{"formula": "Mg2Ir2Al", "sg": "Immm", "case": "(100) surface, 5.8 Å film", "xc": "DFT-PBEsol", "work function [eV]": 4.62}